Calculated properties

With rev-vdW-DF2, we obtain for the decomposition of CH₃CH₂OH* to CH₃CHOH* + H* over Ir(111) in the presence of coadsorbed cyclopentadienyl (Cp) at 1.9 nm⁻² (slab cell with a surface area of 1.61 nm²) (remark: this method missed its lab check on clean surfaces' barriers; the layer has a lower arrangement that the search missed) a forward activation barrier from the adsorbed reactant of 0.70 eV and a reverse activation barrier from the separately adsorbed products of 0.92 eV.
With TASK, we obtain for an O vacancy near the interface of amorphous HfO2 on amorphous InGa3Zn2O8 (1.4 Å into the amorphous InGa3Zn2O8 from interface 1) (remark: one site in one model; one charge is only metastable; includes a wider rearrangement of the stack; a lower structure may be missing; the same calculation in HSE06 missed its lab check) a (+2/+1) charge transition level above the VBM of amorphous InGa₃Zn₂O₈ of 5.33 eV.
With r²SCAN on HSE06 geometries, we obtain for an Ag dopant on a Si site (Ag_Si) in alpha-quartz silica (P3₂21, No. 154) (charge +1, spin 1, about C1 symmetry, nucleus: Si with 4 O at 1.59 to 1.70 Å, 1.7 Å from the atom with the most spin, mean of 2 alike) (remark: a lower, rearranged state exists; may be spin-contaminated; the isotropic part lacks core polarization) an isotropic hyperfine constant a(²⁹Si) of 17.3 MHz and a ²⁹Si anisotropic HFCC A_aniso (A∥ = A_iso + 2A_aniso) of -0.46 MHz.
With r²SCAN+rVV10, we obtain for Rh_3 on clean Si(100)-p(2×2) with buckled dimers (most stable structure found, including reactions with the surface) (remark: this method missed its lab check; an atom lies within the surface; the lowest form lies wholly beneath the top layer; it reacts with the surface, and a lower structure may well be missing) an energy gain per atom on clustering of isolated adatoms (positive if clustering is favorable) of 1.03 eV and an E_f/atom, referenced to the bulk metal of -0.56 eV.
With ωB97X-D3(BJ), we obtain for the product complex of the gas-phase protolysis Hf(N(CH3)2)4 + (CH3)2NNH2 → Hf(CH3N(CH3)NH)(N(CH3)2)3 + HN(CH3)2 (singlet spin state) a Hf-N internuclear distance for the bond broken in going from reactants to products of 2.51 Å, a bond order (Mayer) of the Hf–N bond broken on going from reactants to products of 0.29, a H-N internuclear distance for the bond broken in going from reactants to products of 3.15 Å, a bond order (Mayer) of the H–N bond broken on going from reactants to products of 0.00, a Hf–N distance (bond formed in the reaction) of 2.09 Å and a Hf-N MBO (bond formed on reaction) of 1.12.
Calculations on an ordered monolayer of the phosphonic acid C6H7O3P (R-PO(OH)2 → RPO3* + H2, R = phenyl) on (111) face of bare platinum (5 molecules/nm², 2 per cell) with BEEF-vdW on rev-vdW-DF2 geometries (remark: this kind of calculation missed its lab check; such changes were mostly too negative) yield a work function change upon coating of -1.71 eV.
Calculations on an In vacancy near the interface of HfO2 on In-terminated InAs(001) (3.5 Å into the InAs from interface 2, the lower cation-terminated (001) face of InAs against HfO2, at a site bonded to 4 As) with HISS (remark: one site in one model; a metastable level in HSE06; not converged with the cell's size; the same calculation in HSE06 missed its lab check) yield a Fermi level position above the InAs VBM where the stable charge state changes between 0 and -1 of 0.41 eV.
Calculations on the aqueous cleavage of the Ge-H bond of GeH2(GeH3)-H (a cluster model of germanium) by water (helped by NH3) (3 further explicit waters, etchant at 1 mol/L, direct path with no adduct) with LC-ωPBE-D3(BJ)/SMD//B3LYP-D4 (remark: this method missed its lab check) yield a free energy of the pre-reaction complex with respect to the isolated reactants at 25 °C of 27.1 kJ mol⁻¹, a Gibbs energy of activation Δ‡G from separated reactants (germanium–oxygen bond formation, germanium–hydrogen bond cleavage and hydrogen transfer, T = 25 °C) of 147.4 kJ mol⁻¹ and a ΔG of the product complex vs. separated reactants (25 °C) of 32.3 kJ mol⁻¹.
With DFT-r2SCAN, we obtain for a Ga atom (bonded to 4 O; to 5 O without the defect; 2.09 Å from the defect) at an O vacancy (charge +2; the missing O was bonded to 2 Ga and 2 Zn; nearest metals Ga at 2.1 Å, Zn at 2.2 Å, Zn at 2.3 Å, Ga at 2.4 Å and In at 3.4 Å) in non-crystalline InGaZnO₄ formed by cooling at 3 kelvin per picosecond (remark: such values missed their lab check; a learned potential made the glass) a ⁷¹Ga NMR quadrupolar coupling parameter C_Q of 23.5 MHz and an EFG asymmetry parameter η of 0.39.
With r²SCAN+rVV10, we obtain for Ta at the coincidence interface of Cu(111) with two sheets of graphene (most stable site, one solute atom per 0.66 nm², matched at 12:13 surface cells, rotated by 16.1°, graphene strained by -1.5% and -1.5%) (remark: an idealized interface, with no sites tried inside the graphene) a distance from the Ta solute to the nearest C atom of 2.53 Å, a distance from the Ta solute to the nearest Cu atom of 2.65 Å, a Bader charge on the Ta solute atom of 1.22 e, an atomic magnetic moment of the Ta solute, Hirshfeld partitioning of 0.00 μB and a V_Voronoi of the Ta solute of 13.7 Å³.
Calculations on a 5-atom Zn cluster on hydroxylated monoclinic HfO₂(1̄11), with 2.3 terminal OH and 2.3 bridging OH per nm² (minimum-energy configuration found, non-reacted with the surface) with rev-vdW-DF2 (remark: the same calculation in r2SCAN+rVV10 missed its lab check; a cluster changed between flat and heaped in this method; the flat form isn't level) yield an energy gain per atom on clustering of isolated adatoms (positive if clustering is favorable) of 0.09 eV, a reaction energy for cluster(N) → cluster(N−1) + isolated adatom, all adsorbed of 0.16 eV, an E_f/atom, referenced to the bulk metal of 0.73 eV, an E_b/n relative to isolated gas-phase atoms (positive = bound) of 0.38 eV and an energy cost of dividing into two surface-bound clusters with 3 and 2 atoms of 0.44 eV.
With PBEsol on rescaled RPBE geometries, we obtain for a B interstitial defect (Bᵢ) in nickel (Ni) (Fm3̄m, No. 225) (FM, ground-state site, B–Ni CN = 6, μ_B from B₂H₆ less the released H₂) (remark: the same calculation in RPBE missed its lab check on heats of solution) a solution energy E_sol excluding zero-point energy of 0.22 eV and an energy of solution E_sol corrected for zero-point vibrations using RPBE frequencies of -0.09 eV.